Computed values

HSE06 run on LaZn3Si [I4mm, no. 107], (100) face, slab thickness = 4.2 Å finished: calculated band-gap energy = 0.00 eV
r²SCAN run on CuInSn2 [P4/mmm, no. 123] finished: density of states within about 0.4 eV of the Fermi energy = 0.406 states/eV per atom
GGA-PBEsol run on SnZnO2 [P-1, no. 2], (001) face, slab thickness = 22.2 Å finished: ionization potential (IP) = 5.35 eV
HSE06 run on PtAg5 [P-62m] finished: density of states within about 0.2 eV of the Fermi energy = 0.234 states/eV per atom
HISS run on SrMg5P4 [P-3m1], (11-20) surface, 8.4 Å film finished: calculated band-gap energy = 2.31 eV
r²SCAN run on Pb3Hf2SnO9 [P3m1, no. 156], P incorporated on the O sublattice (site 2 of 3), 1 of 18 replaced finished: cell length c = 7.269 Å, ⟨d⟩ from the doped site to its 2 NNs = 2.598 Å, ΔV_atom/V_atom = 2.951 %
GGA-PBEsol run on La4Zn4Si3Ge [C2, no. 5] finished: bulk modulus K = 82 GPa
LDA run on lithium oxide [P4_2/mnm, no. 136] finished: calculated minimum vertical band gap = 3.451 eV
GGA-PBEsol run on Sc2Ni6Si [C2/m, no. 12], (110) face, slab thickness = 8.6 Å finished: E_surf = 2.30 J/m²
GGA-PBEsol run on La2PAs [P4/mmm], neutral P interstitial, 32-atom cell finished: density of states within about 0.4 eV of the Fermi energy = 0.213 states/eV per atom
r²SCAN run on Ag11CuSn3Sb [Pmm2, no. 25], neutral Sn vacancy (next to 12 Ag), 32-atom supercell, elemental reference states finished: defect formation energy = 1.02 eV
HSE06+D3(BJ) run on Hg6SSe5 [C2, no. 5] finished: calculated largest Eg near the Fermi energy = 1.599 eV, calculated E_gap (HOMO-LUMO) = 1.599 eV
PET-OMat-S (machine-learned potential) run on Pd3B [Pnma], Co substituting for Pd (14-fold site), 1 in 24 finished: energy of substitution = 0.93 eV
r²SCAN+D3(BJ) run on magnesium metasilicate perovskite, S incorporated on the O sublattice (4-fold site), 1 of 24 replaced finished: energy of substitution = 6.58 eV
PBEsol+DMFT run on BaFeCoP2 [I-4m2, no. 119], (100) face, slab thickness = 3.7 Å finished: calculated band-gap energy = 0.00 eV
MACE-MPA-0 (machine-learned potential) run on Nb3WCN3 [P3m1, no. 156] finished: C44 = 96.93 GPa, Poisson's ratio (Hill) = 0.330, speed of sound (longitudinal, polycrystalline) = 7.374 km/s, S-wave velocity of the polycrystalline material = 3.719 km/s, θD^el = 561.6 K